Calculated properties

[PBEsol] Hf3ZrIn3 (#176), neutral native Zr interstitial (Zr(i)), 28-atom simulation cell, with respect to the elemental phases: defect formation energy = 3.87 eV
[r2SCAN] HfSiC2 (#156), neutral missing Hf atom (v(Hf)) (site 2 of 4), 48-atom simulation cell, with respect to the elemental phases: defect formation energy = 8.81 eV
[r2SCAN] NaAcTe2 (#166), neutral interstitial Li atom (Li(i)), 28-atom simulation cell, with respect to the elemental phases (remark: doubtful): defect formation energy = 0.03 eV
[BEEF-vdW] SrIn5 (#191), neutral interstitial O atom (O(i)), Sr-rich limit, 36-atom supercell (remark: doubtful: it includes the strain energy of another functional's geometry): defect formation energy = -2.63 eV
[PBEsol] Hf3PdNiSi3 (#38), neutral missing Hf atom (v(Hf)) (next to 6 Hf, 4 Ni and 5 Si), 48-atom simulation cell, with respect to the elemental phases: defect formation energy = 3.96 eV
[r2SCAN] NiAs-type magnesium selenide, neutral missing Mg atom (v(Mg)), Se-rich limit, 36-atom supercell: defect formation energy = 1.82 eV
[r2SCAN] Mg2STe (R3m), neutral Mg vacancy (next to 3 S and 1 Te), 64-atom cell, from the pure elements: defect formation energy = 4.64 eV
[mBEEF] Ti6VSb2 (#189), neutral Sb on the Ti site (Sb(Ti)) (13-fold site), 27-atom simulation cell, with respect to the elemental phases (remark: doubtful: it includes the strain energy of another functional's geometry): defect formation energy = 1.31 eV